Ge2SeS (Pmc21, #26) by r²SCAN → net spin moment 0.00 μB/atom
WNiP6(001) slab (C2/m, #12) by r²SCAN → surface energy σ 0.54 J m-2
MgAuGa (P-62m), (30-32) surface by r²SCAN → E_vac − EF 3.96 eV
clathrate-II CsNa2Si17 by r²SCAN → atomic volume 20.1 Å³ per atom
Cu(HCO3)(NO3) (Pmn21, #31) by r²SCAN+U+rVV10 → largest atomic magnetic moment 0.72 μ_B, magnetisation μ0M 0.00 T, energy change from FM to the most stable non-FM ordering -14.9 meV per magnetic atom
Ba6Ti4Nb4O19 (Cm, #8) by r²SCAN → atomic volume 13.8 Å³ per atom
Ce11BiO24 (P2/m, #10) by r²SCAN → density 7.34 g/cm^3, ΔE vs. competing phases 23 meV atom⁻¹, atomisation energy per atom 6.65 eV atom⁻¹
KGdO2 (R-3m, #166) by HSE06 → net spin moment 0.00 μB/atom
Mg5FeSiO8 (Immm, #71) by HSE06 → net spin moment 0.00 μB/atom
TlAgCd2S4 (Pmn21, #31) by HSE06 → computed lowest direct bandgap 1.26 eV, computed fundamental gap including spin–orbit effects 1.26 eV
Li2TaNbO4 (Amm2, #38) by r²SCAN+rVV10 → ΔEf -2.65 eV atom⁻¹
Mg5Cd24SnSe30 (C2, #5) by HSEsol → computed fundamental gap including spin–orbit effects 0.90 eV, density 5.28 g/cm^3, ΔE vs. competing phases 24 meV atom⁻¹
silicon ditelluride (SiTe2) (I-43m, #217) by r²SCAN+rVV10 → density 3.76 g/cm^3, atomisation energy per atom 3.29 eV atom⁻¹; vs experiment: SiTe2 (CdI2 type, P-3m1): density 4.39 g/cm³ (pycnometry)
Al2SeS (R3m, #160), point defect V(Al)^{×}, Al-rich by r²SCAN → E_f 2.82 eV
Sr2ScV2O9 (P21/m, #11) by r²SCAN → atomic volume 13.9 Å³ per atom
La12Nb4O27Se (P1, #1) by r²SCAN → density 6.16 g/cm^3, ΔE vs. competing phases 45 meV atom⁻¹, atomisation energy per atom 6.95 eV atom⁻¹